First-principles data

PBEsol predicts that Na substituting for Sr (Na_Sr) in Sr2RuRhO6 in R-3, No. 148 (sublattice concentration 1/6) has an electronic density of states near the Fermi level (within about 0.4 eV) of 0.523 states/eV per atom, an electron spin polarization in an energy window around E_F of 10.02 %, a net spin magnetic moment per cell of 7.712 μ_B and a largest single-site spin moment (m_max) of 1.301 μ_B.
rev-vdW-DF2 predicts that Pd9NiSn2 in P4/mmm, No. 123 (remark: not the ground state; doubtful) has an electronic density of states near the Fermi level (within about 0.4 eV) of 1.058 states/eV per atom.
OFR2 predicts that Ag25Ge2 in I4/mmm, No. 139 (intermediate pair) (remark: doubtful) has an electronic density of states near the Fermi level (within about 0.4 eV) of 0.267 states/eV per atom.
r2SCAN gives a neutral Ge vacancy (site 3 of 4) in Sn3Ge4Si5 in Cm (24-atom cell) an electronic density of states near the Fermi level (within about 0.4 eV) of 0.183 states/eV per atom.
HSE12s gives TaMo3S7Te in P3m1 an electronic density of states near the Fermi level (within about 0.4 eV) of 0.182 states/eV per atom.
HISS gives Sc8Hf2Zr in P-1, No. 2 an electronic density of states near the Fermi level (within about 0.4 eV) of 1.023 states/eV per atom.
LAK gives HfTi3C3N in R3m, No. 160 an electronic density of states near the Fermi level (within about 0.4 eV) of 0.176 states/eV per atom.
LDA gives Nb substituting for Zr (Nb_Zr) in Hf2ZrIrAu2Al3 in Amm2, No. 38 (sublattice concentration 1/4) an electronic density of states near the Fermi level (within about 0.4 eV) of 0.550 states/eV per atom.
PBEsol predicts that a neutral Cu antisite on the Nb site (Cu_Nb) in Nb2Co3Cu in R-3m, No. 166 (24-atom supercell) has an electronic density of states near the Fermi level (within about 0.4 eV) of 1.319 states/eV per atom, an electron spin polarization in an energy window around E_F of -2.45 %, a net spin magnetic moment per cell of 1.066 μ_B and a largest single-site spin moment (m_max) of 0.415 μ_B.
HSE06 predicts that orthorhombic MnAl6 has an electronic density of states near the Fermi level (within about 0.4 eV) of 0.217 states/eV per atom.
AM05 predicts that Sr3Zn2Ga in P-3m1, No. 164 has an electronic density of states near the Fermi level (within about 0.4 eV) of 0.605 states/eV per atom.
r2SCAN-L predicts that Pd6Al5 in C2/m, No. 12 has an electronic density of states near the Fermi level (within about 0.4 eV) of 0.383 states/eV per atom.
PBEsol gives TiNb2Cu12 in I4/m, No. 87 an electronic density of states near the Fermi level (within about 0.4 eV) of 0.578 states/eV per atom and a mixing energy relative to NbCu4 and TiCu4 in the I4/m structure of 3.796 meV/atom.
PBEsol predicts that a neutral S vacancy in Cd4SSe3 in C2/m (32-atom cell) (remark: doubtful: it relaxed to a cell whose proportions differ from the given one's by over 8%) has an electronic density of states near the Fermi level (within about 0.4 eV) of 0.109 states/eV per atom.
HSE06 gives Ca6Zn5Sn in Immm, No. 71 an electronic density of states near the Fermi level (within about 0.4 eV) of 0.466 states/eV per atom.
r2SCAN gives Co substituting for Ni (Co_Ni) (site 3 of 3) in La2Ni3P4 in P-4m2, No. 115 (sublattice concentration 1/12) an electronic density of states near the Fermi level (within about 0.4 eV) of 0.431 states/eV per atom.